Crystal, Symmetry, Functional, Result
Nb14InSn, "Cmmm, No. 65", r2SCAN meta-GGA, N_4d(E_F) of Nb in states/(eV·Nb atom) 1.01; N_5s(E_F) of In in states/(eV·In atom) 0.040; N_5p(E_F) of In in states/(eV·In atom) 0.27; N_5s(E_F) of Sn in states/(eV·Sn atom) 0.037; N_5p(E_F) of Sn in states/(eV·Sn atom) 0.21
γ-PdCl2, "P21/c, No. 14", r2SCAN + spin-orbit coupling, energy separation of the spin-split valence bands 0.00 meV; valence-band spin-splitting coefficient α 0.00 eV Å; conduction-electron spin splitting 0.00 meV; spin-splitting coefficient α for conduction electrons 0.00 eV Å